crystal  space group  case  functional  remark  surface energy [J m⁻²]
OsTe2  Pnnm  (100) surface, 5.3 Å film  DFT (PBEsol)  -  1.82
Ba4Sr4Ca5  I4/m  (100) surface, 22.2 Å film  DFT (r2SCAN)  -  0.37
(101)-oriented MgN₂Ta surface  I4₁/amd  film 3.8 angstroms in thickness  DFT (r2SCAN)  -  2.54
(100)-oriented CdCe₂Pd₂ surface  P4/mbm  film 3.8 angstroms in thickness  SevenNet-0 (machine-learned potential)  -  0.89
(001)-oriented Hf₂Ir surface  I4/mmm  film 15.6 angstroms in thickness  DFT (PBEsol)  -  2.22
(10-10)-oriented AuPt₂Sn₆ surface  P-31m  film 11.5 angstroms in thickness  DFT (LDA)  doubtful: it includes the strain energy of another functional's geometry  1.10
FePt2Zn  P4/mmm  (110) surface, 9.8 Å film  WC  doubtful: it includes the strain energy of another functional's geometry  2.27
Au4Cu4Ge  I4/mmm  (001) surface, 7.5 Å film  rev-vdW-DF2  doubtful: it includes the strain energy of another functional's geometry  1.23
RbAuCdS2  Pcca  (001) surface, 7.0 Å film  PET-MAD-S 1.6 (machine-learned potential)  -  0.48
(110)-oriented AgSn surface  I4/m  film 15.0 angstroms in thickness  DFT (PBEsol)  -  0.51
(001)-oriented Pt₈Te surface  I4/mmm  film 5.9 angstroms in thickness  mBEEF  doubtful: it includes the strain energy of another functional's geometry  1.57
(101)-oriented AgPdZr₄ surface  P4/mmm  film 12.6 angstroms in thickness  mBEEF  doubtful: it includes the strain energy of another functional's geometry  1.82
CoAu2Zn5  I4/mmm  (100) surface, 5.9 Å film  HSEsol  doubtful: it includes the strain energy of another functional's geometry  1.34
(001)-oriented Au₆CuIn₂ surface  P4₂/mnm  film 6.0 angstroms in thickness  DFT (r2SCAN)  -  0.99
(100)-oriented F₃HMgRb₂ surface  Immm  film 4.0 angstroms in thickness  HISS+SOC  doubtful: it includes the strain energy of another functional's geometry  0.30
(110)-oriented PdPt₂ surface  I4/mmm  film 5.9 angstroms in thickness  r²SCAN+D3(BJ)-ATM  -  2.23
(110)-oriented GeNiV surface  P2₁/m  film 11.3 angstroms in thickness  PET-OMat-S (machine-learned potential)  -  1.86
GaAlNP  Pmc21  (110) surface, 6.1 Å film  hybrid DFT (HSE06)  -  0.69
(100)-oriented Mg₂N₂Zn surface  I4/mmm  film 7.8 angstroms in thickness  DFT (r2SCAN)  -  1.83
Ru2AgCu3  Amm2  (110) surface, 4.4 Å film  DFT (LDA)  -  1.89
(100)-oriented MoTa₃ surface  Pmma  film 9.2 angstroms in thickness  EAM (force field)  -  2.07
(001)-oriented Al₃Ru surface  P4₂/mnm  film 9.8 angstroms in thickness  DFT (r2SCAN)  -  2.15
(11-20)-oriented Bi₂CdK₄ surface  R-3m  film 12.2 angstroms in thickness  DFT (LDA)  doubtful: it includes the strain energy of another functional's geometry  0.25
(110)-oriented Mg₄NiRh surface  P4/mmm  film 11.0 angstroms in thickness  DFT (PBEsol)  -  1.31